compound  case  theory  result
the third transition state in the aqueous cleavage of the Si-N bond of Si(NH2)3-NHSi(CH3)3 (a cluster model of SiCN) by F⁻  3 further explicit waters, etchant at 1 mol/L, associative path; at this point: Si-N breaks  B3LYP-D4/C-PCM  Si-N distance (bond to the leaving group) 2.573 Å; magnitude of the imaginary frequency 73 cm-1
gaseous Si(CH3)3(N(C(CH3)(NCH(CH3)2))(CH(CH3)2))  -  PBE0-D3(BJ)  Si-N distance 1.79 Å; shortest Si-C distance 1.870 Å; longest Si-C distance 1.89 Å
aqueous Si(NH2)2-NH in the ring Si(NH2)2NH(SiH2NH)2  before the bond indicated by the dash is attacked  B3LYP-D4/C-PCM  Si-N distance (bond to the leaving group) 1.729 Å
fourth transition state in the aqueous cleavage of the Si-N bond of Si(NH2)2-NH in the ring Si(NH2)2NH(SiH2NH)2 (a cluster model of silicon nitride) by HF with H3O⁺  3 further explicit waters, etchant at 1 mol/L, its parts already together, associative path; at this point: 2 H transfers  B3LYP-D4/C-PCM  Si-N distance (bond to the leaving group) 1.863 Å; magnitude of the imaginary frequency 775 cm-1
second intermediate in the aqueous cleavage of the Si-N bond of Si(NH2)2(OH)-NHSiH3 (a cluster model of silicon nitride) by HF with H3O⁺  3 further explicit waters, etchant at 1 mol/L, its parts already together, associative path; at this point: adduct  B3LYP-D4/C-PCM  Si-N distance (bond to the leaving group) 1.718 Å; Si-F distance (new bond) 1.644 Å; angle between the new bond and the bond to the leaving group 119 degrees
first activated complex in the rupture of the Si–N linkage of SiF3-NHSiH3 (cluster representing silicon nitride) by H2O with the participation of H2SO4 in the aqueous phase  3 further explicit waters, etchant at 1 mol/L, its parts already together, associative path; at this point: Si-O forms  B3LYP-D4/C-PCM  Si-N distance (bond to the leaving group) 1.682 Å; magnitude of the imaginary frequency 129 cm-1; Si-O distance (forming bond) 2.296 Å; angle between the forming bond and the bond to the leaving group 83 degrees
the first transition state in the aqueous cleavage of the Si-N bond of Si(NH2)2(OH)-N(SiH3)2 (a cluster model of silicon nitride) by OH⁻  3 further explicit waters, etchant at 1 mol/L, associative path; at this point: Si-O forms  B3LYP-D4/C-PCM  Si-N distance (bond to the leaving group) 1.779 Å; magnitude of the imaginary frequency 153 cm-1; Si-O distance (forming bond) 2.458 Å; angle between the forming bond and the bond to the leaving group 175 degrees
first TS of Si-N bond scission by H3PO4 in aqueous solution (Si(OH)3-NH2 cluster model of silicon nitride)  1 further explicit water, etchant at 1 mol/L, associative path; at this point: Si-O forms  B3LYP-D4/C-PCM  Si-N distance (bond to the leaving group) 1.841 Å; magnitude of the imaginary frequency 67 cm-1; Si-O distance (forming bond) 2.742 Å; angle between the forming bond and the bond to the leaving group 169 degrees
fourth transition state in the aqueous cleavage of the Si-N bond of Si(NH2)3-N(SiH3)2 (a cluster model of silicon nitride) by two HF  3 further explicit waters, etchant at 1 mol/L, its parts already together, associative path; at this point: 2 H transfers  B3LYP-D4/C-PCM  Si-N distance (bond to the leaving group) 2.033 Å; magnitude of the imaginary frequency 1004 cm-1
fourth transition state in the aqueous cleavage of the Si-N bond of SiF3-N(SiH3)2 (a cluster model of silicon nitride) by F⁻  3 further explicit waters, etchant at 1 mol/L, associative path; at this point: Si-N breaks  B3LYP-D4/C-PCM  Si-N distance (bond to the leaving group) 2.788 Å; magnitude of the imaginary frequency 48 cm-1
transition state of the gas-phase reaction Si(CH3)3(N(CH3)2) + SiCl(OSiH3)3 → SiCl(CH3)3 + Si(OSiH3)3(N(CH3)2)  singlet path; second reactant: a molecular model of a chloride; surface modeled: silica  ωB97X-D3(BJ)  Si-N distance (forming bond) 1.82 Å; Si-N Mayer bond order (forming bond) 0.86
gas-phase reaction Si(CH3)3(NHSi(CH3)3) + Si(NH2)4 → Si(CH3)3(NH2) + Si(CH3)3(NHSi(NH2)3)  second reactant: a molecular model of an amino group; surface modeled: silicon nitride  ωB97X-D3(BJ)  Si-N distance (new bond in the first product) 1.73 Å; Si-N Mayer bond order (new bond in the first product) 1.15; Hirshfeld charge on the Si in the first product 0.41 e; Si-N distance (new bond in the second product) 1.72 Å; Si-N Mayer bond order (new bond in the second product) 1.11; Hirshfeld charge on the Si at the reaction site in the second product 0.47 e
first intermediate in the aqueous cleavage of the Si-N bond of SiH2(NH2)-NHSiH3 (a cluster model of hydrogen-rich nitride or polysilazane) by water  3 further explicit waters, in pure water, associative path; at this point: adduct  B3LYP-D4/C-PCM  Si-N distance (bond to the leaving group) 1.755 Å; Si-O distance (new bond) 1.759 Å; angle between the new bond and the bond to the leaving group 95 degrees
the second transition state in the aqueous cleavage of the Si-N bond of Si(NH2)3-NHSiH3 (a cluster model of silicon nitride) by H2PO4⁻  3 further explicit waters, etchant at 1 mol/L, associative path; at this point: H transfer  B3LYP-D4/C-PCM  Si-N distance (bond to the leaving group) 1.897 Å; magnitude of the imaginary frequency 909 cm-1
an intermediate of the gas-phase ligand exchange Cu(Me-amd) + SiH3N(CH3)2 → Cu(N(CH3)2) + SiH3N(C(CH3)(NCH3))(CH3)  singlet, with both the old and the new bonds; Me-amd: N,N'-dimethylacetamidinate  ωB97X-D3(BJ)  Si-N distance (bond that the reaction forms) 1.92 Å; Si-N Mayer bond order (bond that the reaction forms) 0.67
the transition state of the gas-phase reaction Si(CH3)3(N(CH3)2) + Si(NH2)4 → Si(CH3)3(NHSi(NH2)3) + HN(CH3)2  singlet path; second reactant: a molecular model of an amino group; surface modeled: silicon nitride  ωB97X-D3(BJ)  Si-N distance (breaking bond) 1.90 Å; Si-N Mayer bond order (breaking bond) 0.74; H-N distance (breaking bond) 1.51 Å; H-N Mayer bond order (breaking bond) 0.29; Si-N distance (forming bond) 2.34 Å; Si-N Mayer bond order (forming bond) 0.41